DFT results

When a H substitutional on N (HN) in Si2CN4 (No. 41) (substitutional site 8b, coordination number 1 with C ligands, mean bond length at the site 1.21 Å) is calculated with HSE, the nearest-neighbour H–Si distance, charge state -3 is 1.48 Å and the displacement of H from the lattice site in charge state -3 is 0.97 Å.